Calculated properties

HSE06 hybrid DFT predicts that the orthorhombic LaNi$_2$Al$_5$ (010) surface [Immm] (film thickness 14.0 Å) has a calculated E$_g$ of 0.00 eV.